Calculated properties

According to LDA, ordered Al₀.₈₇₅Ga₀.₁₂₅As (Pm, #6) has a formation energy of -0.45 eV per atom.
According to MS2, Hf2N2O (P2/c) (remark: doubtful: it includes the strain energy of another functional's geometry) has a formation energy of -2.26 eV per atom.
According to GGA-PBEsol, Lu₄O₄Se₄Ti (C2/m, #12) (remark: doubtful: it includes the strain energy of another functional's geometry) has a formation energy of -2.74 eV per atom.
At the PET-MAD-S 1.6 (machine-learned potential) level, intermetallic Zn₂Ag₃In₃ (P6̄m2, #187) shows a formation energy of 0.03 eV per atom.
At the GGA-PBE level, Al₂CGeMg (P3m1, #156) shows a formation energy of 0.16 eV per atom.
According to GGA-PBE, titanium niobium carbide (Ti₂Nb₄C₃) (P3̄m1, #164) has a formation energy of -0.58 eV per atom.
At the LDA level, ordered Sn₀.₅Si₁.₅GeC (P3m1, #156) shows a formation energy of 0.45 eV per atom.
At the r²SCAN level, MnCo3Ni (R3m) shows a formation energy of 0.02 eV per atom.
At the GGA-PBEsol level, Na₂S₄SiSr (P4̄2₁m, #113) shows a formation energy of -1.22 eV per atom.
At the GGA-PBEsol level, ordered Ga₀.₅Al₀.₅Sb (P4̄m2, #115) shows a formation energy of -0.12 eV per atom.
According to PET-OMAD-S (machine-learned potential), Ga3PAs2 (P3m1) has a formation energy of -0.33 eV per atom.
According to GGA-PBEsol, copper cadmium oxide (CuCdO₂) (P4/nmm, #129) has a formation energy of -0.56 eV per atom.
According to PBE+D3(BJ), Sb2SiO5 (Imm2) has a formation energy of -1.37 eV per atom.
At the PET-OMat-S (machine-learned potential) level, CCrN₂Ti₂ (P3̄m1, #164) shows a formation energy of -1.06 eV per atom.
At the GGA-PBE level, GeInO₇SiY (P1, #1) shows a formation energy of -2.40 eV per atom.
At the LDA level, MoSTe (P3̄m1, #164) shows a formation energy of -0.58 eV per atom.
According to r2SCAN+SOC, CGeSi₂ (P3m1, #156) has a formation energy of 0.35 eV per atom.
According to PET-MAD-S 1.6 (machine-learned potential), ordered Mg₀.₅Hg₀.₅S (R3m, #160) has a formation energy of -0.94 eV per atom.
At the r²SCAN level, S₂Se₆TaW₃ (Pm, #6) (remark: doubtful: it includes the strain energy of another functional's geometry) shows a formation energy of -0.73 eV per atom.
At the GGA-PBE level, ordered GeS₀.₂₅Se₀.₅Te₀.₂₅ (Pmm2, #25) (remark: doubtful: it includes the strain energy of another functional's geometry) shows a formation energy of -0.15 eV per atom.
At the BLYP level, intermetallic NbMoCo₆ (P6̄m2, #187) (remark: doubtful: it includes the strain energy of another functional's geometry) shows a formation energy of -0.11 eV per atom.
According to PW91, gold aluminum molybdenum oxide (AuAlMo₂O₈) (P2, #3) (remark: doubtful: it includes the strain energy of another functional's geometry) has a formation energy of -1.77 eV per atom.
At the LDA level, AgAuSb₂ (Cmmm, #65) shows a formation energy of 0.23 eV per atom.
At the LDA level, tantalum niobium phosphide (TaNb₂P₃) (P3̄m1, #164) (remark: doubtful: it includes the strain energy of another functional's geometry) shows a formation energy of -0.63 eV per atom.
At the rev-vdW-DF2 level, LaAlGe (lanthanum aluminum germanide) (I4₁md, #109) shows a formation energy of -0.73 eV per atom.
At the GGA-PBEsol level, NaInO2 (P4mm) shows a formation energy of -1.25 eV per atom.
According to AM05, beta-BaCu₂S₂ has a formation energy of -0.91 eV per atom.
According to SevenNet-0 (machine-learned potential), In4AsSb3 (R3m) has a formation energy of -0.13 eV per atom.
According to r2SCAN+D3(BJ), alpha-quartz silicon dioxide (P3₂21, #154) (remark: doubtful: it includes the strain energy of another functional's geometry) has a formation energy of -2.95 eV per atom. When it is measured, the formation enthalpy is -910.9 kJ/mol (low quartz (α-quartz), 298 K).
According to MACE-MPA-0 (machine-learned potential), O₄PbSi (Pmn2₁, #31) has a formation energy of -1.69 eV per atom.
At the r²SCAN level, GeSb (germanium antimonide) (P4/mmm, #123) (remark: doubtful: it includes the strain energy of another functional's geometry) shows a formation energy of 0.31 eV per atom.
According to GGA-PBE, ordered Hf₀.₂₅Ti₀.₇₅O₂ (Immm, #71) has a formation energy of -3.15 eV per atom.